Simulation summary

| compound | symmetry | system | method | remark | result |
|---|---|---|---|---|---|
| GaN:Li,Nb (4.17 and 4.17 cat%, respectively), layered hexagonal structure with the layers fixed flat | - | fully relaxed Ga44Li2Nb2N48 supercell, one special quasi-random structure | HSE06 on r2SCAN+rVV10 geometries | not checked against measurements | energy relative to the wurtzite phase 383.9 meV per formula unit |
| second transition state in the aqueous cleavage of the Ge-Ge bond of GeH3-GeH3 (a cluster model of germanium) by water (helped by H3PO4) | - | 3 further explicit waters, etchant at 1 mol/L, direct path with no adduct; at this point: 2 H transfers | B3LYP-D4/C-PCM | - | Ge-Ge distance (bond to the leaving group) 6.505 Å; magnitude of the imaginary frequency 734 cm-1 |
| isolated Pd adatom on the bare AlN(10-10) surface | - | - | r2SCAN+rVV10 | - | distance to the nearest Al atom (at the easiest hop's saddle) 2.40 Å; height above the clean surface's outermost atom (at the easiest hop's saddle) 1.41 Å; Bader charge (at the easiest hop's saddle) -0.27 e; magnitude of its Hirshfeld spin moment (at the easiest hop's saddle) 0.00 μB |
| the reaction Ru(chd)(CO)3* → Ru(chd)(CO)2* + CO* on Ru(10-15) precovered with 11.8 H per nm² | - | 1.69 nm² cell, chd: 1,3-cyclohexadiene | optB88-vdW//rev-vdW-DF2 | the same calculation in rev-vdW-DF2 missed its lab check on clean surfaces' barriers; no saddle, as the path falls straight to the products; the top lies below the separated reactants or products | energy of the proposed path's top relative to the gas-phase reactant -2.24 eV |
| β-Si3N4(0001) with respective NH2 and NH surface densities of 6.0 and 6.0 nm⁻² | - | reaction N-Zr(C5H5)(NH2)(NMe2)* + NH3 → N-Zr(C5H5)(NH2)2* + HNMe2 (co-reactant's ligand exchange; following N-H* + ZrCp(NMe2)3 → N-Zr(C5H5)(NMe2)2* + HNMe2 and then N-Zr(C5H5)(NMe2)2* + NH3 → N-Zr(C5H5)(NH2)(NMe2)* + HNMe2; the grafted Zr is bonded to one NH of the surface), calculated in a cell of 1.50 square nanometers | r2SCAN+rVV10 | not checked against measurements | adsorption energy before reaction (negative if bound) -0.41 eV; reaction energy (from the separated reactants to the separated products) 0.34 eV; reaction energy (from the separated reactants to the separated products, at the best site found) 0.19 eV; reaction energy (from the separated reactants to the adsorbed products, before desorption) 0.07 eV; desorption energy of the gaseous product 0.27 eV |
| InP | P63mc | wurtzite structure, in shear on (0001) along [1-100], other stresses relaxed | PBEsol | the same calculation in r2SCAN missed its lab check | ideal shear strength (first peak of the true stress) 4.95 GPa |
| InGaZnO4 in a low-density amorphous state at 4.75 g/cm³ | - | O atom (bonded to 2 In and 1 Ga; 2.82 Å from the defect) at an O vacancy holding one H (charge -1; as H on metal; the missing O was bonded to 3 In; nearest metals In at 1.7 Å, In at 1.7 Å, In at 2.2 Å, Zn at 3.1 Å and Zn at 3.3 Å) | LAK on r2SCAN geometries | such values missed their lab check; a learned potential made the glass; it may ionize in a larger cell; metals trap two of the electrons, and in HSE06 such forms are almost never as stable as charge +1 | quadrupole coupling C_Q of ¹⁷O 2.45 MHz |
| reaction Co(tmeda)Cl2* → CoCl2* + tmeda* on Si-terminated CoSi2(111) precovered with 5.4 CH3 per nm² | - | 1.49 nm² cell, tmeda: tetramethylethylenediamine | harmonic transition-state theory on rev-vdW-DF2 | this method missed its lab check on clean surfaces' barriers; the surface itself rearranges; any barrier to entering the layer is left out; DFT didn't follow the whole path; may be too fast, as any rise to the separated fragments isn't counted | log10 of the reaction probability per collision from the gas (300 °C, if the layer doesn't block it) 0.0 |
| InAlP2 | P-4m2 | interstitial As, in the growth that favours it most, with chemical potentials relative to the elements of -0.02 eV for As | r2SCAN with HSE06 band edges | a lower state may be missing; not checked against measurements | formation energy with Fermi level at valence band top (charge +2) 2.22 eV; formation energy with Fermi level at valence band top (charge +1) 2.23 eV; formation energy with Fermi level at valence band top (charge 0) 3.31 eV; formation energy with Fermi level at valence band top (charge -1) 4.89 eV; formation energy with Fermi level in mid gap 3.31 eV |
| a single Na adatom on bare InAs(110) | - | - | transition-state theory on r2SCAN+rVV10 | this method missed its lab check on barriers | rate per path of hopping in the second easiest direction (25 °C) 130 s⁻¹; rate per path of hopping in the second easiest direction (100 °C) 16000 s⁻¹; rate per path of hopping in the second easiest direction (250 °C) 3.8e+06 s⁻¹; rate per path of hopping in the second easiest direction (400 °C) 7.9e+07 s⁻¹ |
| the aqueous cleavage of the Si-N bond of Si(NHSiH3)F2-NHSiH3 (a cluster model of silicon nitride) by HO2⁻ (keeping its O-O bond) | - | 3 further explicit waters, etchant at 1 mol/L, associative path | ωB97M-V/C-PCM//B3LYP-D4 | this method missed its lab check; the change with temperature is unreliable; ωB97M-V's Si-N barriers are far below those from measured etch rates | log10 of the Eyring rate per bond in s⁻¹ (80 °C, 1 mol/L of etchant) 5.5 |
| H-terminated Ge(111) (one H per top Ge atom) with 7.2 H per nm² replaced by F | - | removal of one surface atom as GeF(g), simulation cell with a 1.25 nm² cross-section parallel to the surface | HSE06//r2SCAN+rVV10 | not checked against measurements; an upper bound | removal energy (at the easiest site found, with any ligands taken from the surface) 4.38 eV |
| c-silicon | - | Sb-Bi pair (Sb_Si–Bi_Si), total spin moment of 1 μB in the +1 charge state and 0 μB in the 0 charge state | HISS | it has rearranged away from the named sites; the pair isn't bound at some charges; one vibration describes it poorly; such values missed their lab check | Huang Rhys factor (charge +1, from the geometry of charge 0) 53; effective phonon energy (charge +1, along the +1/0 configuration coordinate) 9 meV; effective phonon energy (charge 0, along the +1/0 configuration coordinate) 9 meV; emission width at 0 K (hole capture at charge 0) 0.12 eV |
| BN | F-43m | O on N's site next to S on N's site, in its lowest form at each charge | DD-r2SCAN | not checked against measurements | relaxation volume (charge 0) 13.0 Å³; slope of the formation energy with tensile biaxial strain in the (001) plane (charge 0, minimum over orientations) -627 meV/%; slope of the formation energy with tensile biaxial strain in the (001) plane (charge 0, maximum over orientations) -315 meV/%; slope of the formation energy with tensile strain under uniaxial stress along [110] (charge 0, minimum over orientations) -467 meV/%; slope of the formation energy with tensile strain under uniaxial stress along [110] (charge 0, maximum over orientations) -145 meV/% |
| oxygen vacancy in amorphous indium–gallium oxide (In:Ga atomic ratio 1:2) | - | 180-atom cell, configuration 4 | HSE06 (relaxed in HSE06) + transition-state theory with r2SCAN prefactors | a learned potential made the glass; not checked against measurements; corrected for the glass's own relaxation | log10 of the defect's diffusivity in cm²/s (at 100 °C, Fermi level at the conduction band minimum, with trapping at charge 0) -20.0; log10 of the defect's diffusivity in cm²/s (at 200 °C, Fermi level at the conduction band minimum, with trapping at charge 0) -15.9; log10 of the defect's diffusivity in cm²/s (at 300 °C, Fermi level at the conduction band minimum, with trapping at charge 0) -13.2; log10 of the defect's diffusivity in cm²/s (at 400 °C, Fermi level at the conduction band minimum, with trapping at charge 0) -11.4 |
| decomposition of surface-bound Mo(CH2CHCHCH2)3 to surface-bound Mo(CH2CHCHCH2)2(CH2CHCHCH) and hydrogen adatom on Mo(110) | - | - | rev-vdW-DF2 | this method missed its lab check | activation barrier from the adsorbed reactant 0.19 eV; energy of the transition state relative to the gas-phase reactant -6.45 eV |
| bare Rh(111) | - | C atom (in CH3; bonded to 3 H, and to 3 Rh of the surface) of the adsorbed product of the step NMe2* → NMe* + CH3* (earlier: NMe2 is adsorbed alone), coverage 1.01 per nm² | r2SCAN ΔSCF on r2SCAN+rVV10 geometries | not checked against measurements; the product may have lower forms | core-level C 1s binding-energy shift (relative to C bonded to 3 H and N in gaseous HNMe2, after adding the adsorbate-free surface's work function) -2.23 eV; initial-state part of the C 1s shift (relative to C bonded to 3 H and N in gaseous HNMe2, after adding the adsorbate-free surface's work function) 1.67 eV; final-state (screening) part of the C 1s shift (relative to C bonded to 3 H and N in gaseous HNMe2, after adding the adsorbate-free surface's work function) -3.90 eV |
| titanium disilicide | Cmcm, #63 | interstitial Nb diffusion, axes a < c < b | RPBE on r2SCAN geometries | not checked against measurements | migration barrier (within the (010) plane) 1.89 eV; migration barrier (in all three dimensions) 3.06 eV; solution energy at the highest saddle (against bulk Nb) 5.92 eV; energy of the true interstitial above the lowest form, where it takes a host atom's site 0.70 eV; migration barrier as a true interstitial, never resting on a host atom's site 2.29 eV |
| nickel monosilicide | Pnma, #62 | interstitial C diffusion, fastest direction: [100], at 1 bar CH4 and 1 bar H2, dilute limit, compound formation neglected | r2SCAN + harmonic transition-state theory | not checked against measurements; one hop wasn't confirmed by a DFT saddle, so a barrier may be higher; reaching this path from the most stable site may cost more | log10 of the permeability in atoms/(m s) (100 °C) -40.8; log10 of the permeability in atoms/(m s) (400 °C) -10.2; log10 of the permeability in atoms/(m s) (800 °C) 4.2 |
| octafluorocyclobutane adsorbed on fluorinated bixbyite Y2O3(111), with 3.1 bridging F per nm² | - | associative (non-dissociative) adsorption at 0.52 nm⁻² | rev-vdW-DF2//r2SCAN+rVV10 | not checked against measurements | adsorption energy (negative if bound) -0.44 eV |
| amorphous SiO2 containing one OH for every six silicon atoms (simulated as Si36O75H6) | - | reaction Si-OH + CH3OH → Si-OCH3 + H2O of one molecule with one Si-OH bond, typical-bond average, N = 3 | PBE0-D3(BJ) on r2SCAN+rVV10 geometries | barely checked against measurements; the glass is a bond-switching model; probably about 0.2 eV too low, to judge by coupled cluster on molecules; at some sites a higher saddle may lie on the way | transition-state energy (relative to the free gas and the empty glass) 1.13 eV |
| α-gallium nitride | - | Sn-Fe pair (Sn_Ga–Fe_Ga), charge +1, spin 5/2, about Cs symmetry, nucleus: Ga with 4 N at 1.92 to 1.97 Å, 3.23 Å from the atom with the most spin, mean of 2 alike | r2SCAN on HSE06 geometries | the sign means little, as η is near 1 | quadrupole coupling eQVzz/h of ⁶⁹Ga 9.49 MHz |
| parallel-plate capacitor of wurtzite-type Al0.67Sc0.33N(0001) with both Pt(111) plates grounded | - | 8 cation planes thick, ordered alloy with zigzag chains of the rarer cation, fcc Pt strained to fit the film, abrupt single-domain model, with Ru in place of the metal of the electrode's first plane at its top interface, polarized away from the top interface, at the interface that the polarization points away from | r2SCAN+rVV10 | not checked against measurements; an electrode reconstructed | areal density of contacts from the film's N to the electrode's Ru 14.5 per nm²; shortest length of contacts from the film's N to the electrode's Ru 2.03 Å; mean length of contacts from the film's N to the electrode's Ru 2.14 Å; areal density of contacts from the film's Sc to the electrode's Ru 14.5 per nm²; shortest length of contacts from the film's Sc to the electrode's Ru 2.68 Å; mean length of contacts from the film's Sc to the electrode's Ru 3.11 Å |
| decomposition of surface-bound CH3N(CH2)CHCH(O)N(CH3)CH3 to surface-bound CH3N(CH)CHCH(O)N(CH3)CH3 and hydrogen adatom on Co(0001) | - | - | RPBE//rev-vdW-DF2 | not checked against measurements | reaction energy (each species adsorbed separately) -0.19 eV |